First-principles data

wurtzite GaN (space group P63mc), Hg on Ga's site, charge +1, spin 1, about Cs symmetry, nucleus: Ga with 4 N at 1.93 to 1.95 Å, 1.95 Å from the atom with the most spin, mean of 3 alike
functional: DFT-HSE06
quadrupole coupling eQVzz/h of ⁶⁹Ga: 14.4 MHz
field-gradient asymmetry η: 0.04
net spin on the atom (in its Voronoi cell): -0.005 electrons
net s spin on the atom (in its PAW sphere): -0.005 electrons
net p spin on the atom (in its PAW sphere): -0.007 electrons
net d spin on the atom (in its PAW sphere): 0.007 electrons